First-principles data

With r2SCAN+rVV10, we obtain for BaLa2O4 (No. 62) a mass per unit volume of 6.45 g/cm3, an energy relative to the most stable decomposition products of -12 meV atom⁻¹ and a cohesive energy per atom of 6.65 eV/atom.
With OFR2, we obtain for V4AlC3 MAX phase a mass per unit volume of 5.35 g/cm3 and a D(EF) of 0.38 per eV per atom. Experiment gives it a density of 5.16 g/cm³ (theoretical density from lattice parameters).
Calculations on Sc32GeSb31 (No. 229) with r2SCAN meta-GGA yield a mass per unit volume of 5.81 g/cm3, an energy relative to the most stable decomposition products of 454 meV atom⁻¹, a cohesive energy per atom of 3.97 eV/atom and a D(EF) of 0.77 per eV per atom.
With r2SCAN meta-GGA, we obtain for HeLu2Hf2O7 (No. 227) a mass per unit volume of 9.67 g/cm3, an energy relative to the most stable decomposition products of 212 meV atom⁻¹ and a cohesive energy per atom of 6.75 eV/atom.
With r2SCAN meta-GGA, we obtain for ZrTi4Be5 (No. 123) a mass per unit volume of 4.13 g/cm3, an energy relative to the most stable decomposition products of 44 meV atom⁻¹, a cohesive energy per atom of 4.49 eV/atom and a D(EF) of 0.21 per eV per atom.
Calculations on MnNi7 (No. 123) with r2SCAN meta-GGA yield a mass per unit volume of 8.91 g/cm3, an energy relative to the most stable decomposition products of 15 meV atom⁻¹, a cohesive energy per atom of 4.56 eV/atom and a D(EF) of 1.07 per eV per atom.
With r2SCAN meta-GGA, we obtain for Pu (No. 139) a mass per unit volume of 16.91 g/cm3, a cohesive energy per atom of 3.25 eV/atom and a D(EF) of 1.98 per eV per atom. When it is measured, the density is 16 g/cm³ (δ', high-temperature phase). When Pu (P21/m) is measured, the cohesive energy is 364.4 kJ/mol (standard enthalpy of atomization).
With r2SCAN meta-GGA, we obtain for ZrVMo (No. 74) a mass per unit volume of 7.59 g/cm3, an energy relative to the most stable decomposition products of -8 meV atom⁻¹, a cohesive energy per atom of 5.43 eV/atom and a D(EF) of 0.96 per eV per atom.
With r2SCAN+rVV10, we obtain for Cu2ZnSiSe2S2 (C2) a mass per unit volume of 4.79 g/cm3, an energy relative to the most stable decomposition products of 9 meV atom⁻¹ and a cohesive energy per atom of 3.85 eV/atom.
With r2SCAN meta-GGA, we obtain for Rb2Pd(IO3)6 (No. 148) a mass per unit volume of 5.09 g/cm3, an energy relative to the most stable decomposition products of -37 meV atom⁻¹ and a cohesive energy per atom of 2.95 eV/atom.
Calculations on Ba7U7O24 (No. 1) with r2SCAN+U yield a mass per unit volume of 7.53 g/cm3 and an energy relative to the most stable decomposition products of 51 meV atom⁻¹.
With r2SCAN meta-GGA, we obtain for Ti3N2 (No. 12) a mass per unit volume of 5.07 g/cm3, an energy relative to the most stable decomposition products of 20 meV atom⁻¹, a cohesive energy per atom of 6.38 eV/atom and a D(EF) of 0.38 per eV per atom.